First-principles data

At the HSE06 level, a C vacancy near the interface of SiO2 on the polar faces of 4H-SiC (model 3) (6.4 Å into the 4H-SiC from interface 1, the Si face, (0001), of 4H-SiC against SiO2, at a site bonded to 4 Si) (remark: one site in one model; this method missed its lab check) shows a vertical (+1 → 0) level relative to the valence band maximum of 4H-SiC of 2.26 eV, a relaxation energy after the vertical transition from charge +1 to 0 of 0.65 eV, a vertical (0 → +1) level relative to the valence band maximum of 4H-SiC of 0.89 eV, a relaxation energy after the vertical transition from charge 0 to +1 of 0.71 eV and an offset ΔQ of the potential energy minima in the configuration coordinate diagram, +1/0 of 2.2 amu^½ Å. At the HSE06 level, interstitial C near the interface of Al2O3 on 4H-SiC(0001) (0.5 Å into the amorphous Al2O3 from interface 2, the C face, (000-1), of 4H-SiC against Al2O3, bonded to 1 C + 3 Si at charge +2, bonded to 2 Al + 1 C + 1 Si at charge -4) (remark: one site in one model; a metastable level; includes a wider rearrangement of the stack; involves a charge that breaks a bond of the interface's own; not converged with the cell's size; this method missed its lab check; includes rebonding) shows a vertical (-1 → -2) level relative to the valence band maximum of 4H-SiC of 2.58 eV, a relaxation energy after the vertical transition from charge -1 to -2 of 1.65 eV and an offset ΔQ of the potential energy minima in the configuration coordinate diagram, -1/-2 of 5.8 amu^½ Å.